## EtOH adsorbed on hydroxylated monoclinic HfO2(-111), with 2.3 terminal OH and 2.3 bridging OH per nm², molecular adsorbate, areal density 0.76 nm⁻²
rev-vdW-DF2//r2SCAN+rVV10 results
remark: not checked against measurements
adsorption energy (negative if bound): -1.31 eV

## SiH$_3$Cl adsorbed on (112)-oriented, Si-terminated tetragonal MoSi$_2$ after prior adsorption of 14.5 F atoms/nm², simulation cell of 1.24 nm² in the surface plane
rev-vdW-DF2 results
remark: this method missed its lab check on clean surfaces; the surface itself rearranges; the layer has a lower arrangement that the search missed; may include a further rebuilding of the surface
adsorption energy E$_{ads}$ (negative = bound): -0.35 eV
ΔE$_{ads}$ relative to the clean surface (positive = weaker adsorption): -0.01 eV

## N2H4 adsorbed on Hf/N-terminated HfN(100)
r2SCAN+rVV10//rev-vdW-DF2 results
remark: the same calculation in rev-vdW-DF2 missed its lab check; the program warned about an electronic state
adsorption energy E$_{ads}$ (negative = bound): -1.60 eV
formation energy referenced to gas-phase NH$_3$ and H$_2$: 0.45 eV

## W(NtBu)2(NMe2)2 adsorbed on TiN(111), with a full layer of NH in the places of the next N, molecular adsorbate, areal density 0.68 nm⁻²
rev-vdW-DF2 results
remark: not checked against measurements; an idealized termination
adsorption energy (negative if bound): -0.82 eV

## HI adsorbed on Si-terminated ZrSi2(021) (axes c < a < b)
RPBE//rev-vdW-DF2 results
remark: the same calculation in rev-vdW-DF2 missed its lab check
adsorption energy E$_{ads}$ (negative = bound): 0.02 eV

## TiCl4 adsorbed on fluorinated bixbyite Y2O3(111), with 3.1 bridging F per nm², coverage 0.52 per nm², intact
ωB97M-V//r2SCAN+rVV10 results
remark: not checked against measurements; partly dissociated, with a bond stretched by over 18%; a bond of the surface opens
adsorption energy (negative if bound): -2.96 eV

## SiMe3(NMe2) adsorbed on α-cristobalite SiO2(101) with 4.9 F per nm², coverage 0.61 per nm², intact
rev-vdW-DF2//r2SCAN+rVV10 results
remark: not checked against measurements
adsorption energy (negative if bound): -0.45 eV

## SiCl$_2$ on the Co/Si-terminated (100) surface of CoSi at an initial O coverage of 10.2 atoms nm⁻², simulation cell of 1.17 nm² in the surface plane
RPBE//rev-vdW-DF2 results
remark: the same calculation in rev-vdW-DF2 missed its lab check on clean surfaces; the surface itself rearranges; the layer rearranges into a lower form than its reference; the layer has a lower arrangement that the search missed; may include a further rebuilding of the surface
adsorption energy E$_{ads}$ (negative = bound): -1.03 eV
ΔE$_{ads}$ relative to the clean surface (positive = weaker adsorption): 0.53 eV

## NH$_2$ adsorption complex on OH-covered amorphous Al$_2$O$_3$, with 7.2 OH groups/nm², molecular adsorbate, areal density 0.90 nm⁻²
r2SCAN+rVV10 results
remark: not checked against measurements; one small patch, and a learned potential made the glass; the surface is metastable, as it has a lower form
adsorption energy (negative if bound): -1.07 eV

## adsorbed SiCl$_3$CH$_2$CHCH$_2$ on the Si-terminated (011) facet of PtSi (axes chosen so that b < a < c)
RPBE//rev-vdW-DF2 results
remark: the same calculation in rev-vdW-DF2 missed its lab check
adsorption energy E$_{ads}$ (negative = bound): -0.74 eV
ΔE$_{form}$ (ref. CH$_4$(g), SiH$_4$(g), HCl(g), H$_2$(g)): 0.39 eV

## pyrrolidine adsorbed on bare Cu(111), molecular adsorbate, areal density 1.14 nm⁻²
r2SCAN+rVV10 results
remark: this method missed its lab check
adsorption energy (negative if bound): -1.24 eV

## Hf(NMe2)4 adsorbed on β-Si3N4(0001) with 6.0 NH2 and 6.0 NH per nm², molecular adsorbate, areal density 0.67 nm⁻²
HSE06-D3//r2SCAN+rVV10 results
remark: not checked against measurements
adsorption energy (negative if bound): -0.95 eV